Simulation summary

Ba2PtAgZn (P21/m) by r2SCAN => plasma frequency 2.61 eV, rms band velocity at the Fermi level 3.53 ×10⁵ m/s, ρ·λ 28.1 ×10⁻¹⁶ Ω m², minimum plasma frequency 1.88 eV, ω$_p$,max 3.18 eV, ρλ along the most favorable axis 20.1 ×10⁻¹⁶ Ω m²
La2IrSi (Amm2) by r2SCAN => plasma frequency 3.01 eV, rms band velocity at the Fermi level 3.20 ×10⁵ m/s, ρ·λ 19.2 ×10⁻¹⁶ Ω m², minimum plasma frequency 1.69 eV, ω$_p$,max 3.51 eV, ρλ along the most favorable axis 14.3 ×10⁻¹⁶ Ω m²
rhombohedral Y$_2$AuAl$_6$Ge$_4$ (R-3m) by r2SCAN => plasma frequency 3.98 eV, rms band velocity at the Fermi level 7.47 ×10⁵ m/s, ρ·λ 24.2 ×10⁻¹⁶ Ω m², minimum plasma frequency 1.49 eV, ω$_p$,max 4.76 eV, ρλ along the most favorable axis 17.0 ×10⁻¹⁶ Ω m²
tetragonal MgTaNi$_{14}$ (P4/mmm) by r2SCAN => plasma frequency 3.25 eV, rms band velocity at the Fermi level 2.29 ×10⁵ m/s, ρ·λ 15.4 ×10⁻¹⁶ Ω m², minimum plasma frequency 2.57 eV, ω$_p$,max 3.54 eV, ρλ along the most favorable axis 13.9 ×10⁻¹⁶ Ω m²
cubic CaYCu$_2$ (Fm-3m) by r2SCAN => plasma frequency 5.55 eV, rms band velocity at the Fermi level 5.71 ×10⁵ m/s, ρ·λ 9.65 ×10⁻¹⁶ Ω m²
monoclinic Ba$_3$Au$_4$Bi$_2$ (C2/m) by r²SCAN+rVV10 => plasma frequency 2.85 eV, rms band velocity at the Fermi level 5.38 ×10⁵ m/s, ρ·λ 35.8 ×10⁻¹⁶ Ω m², minimum plasma frequency 0.70 eV, ω$_p$,max 3.78 eV, ρλ along the most favorable axis 21.7 ×10⁻¹⁶ Ω m²
tetragonal Pd$_2$TiIn (P4/mmm) by r2SCAN => plasma frequency 3.97 eV, rms band velocity at the Fermi level 4.57 ×10⁵ m/s, ρ·λ 16.8 ×10⁻¹⁶ Ω m², minimum plasma frequency 2.81 eV, ω$_p$,max 4.44 eV, ρλ along the most favorable axis 13.8 ×10⁻¹⁶ Ω m²
CaPt6B3 (Cm) by r2SCAN => plasma frequency 3.40 eV, rms band velocity at the Fermi level 4.60 ×10⁵ m/s, ρ·λ 21.6 ×10⁻¹⁶ Ω m², minimum plasma frequency 2.78 eV, ω$_p$,max 4.36 eV, ρλ along the most favorable axis 13.5 ×10⁻¹⁶ Ω m²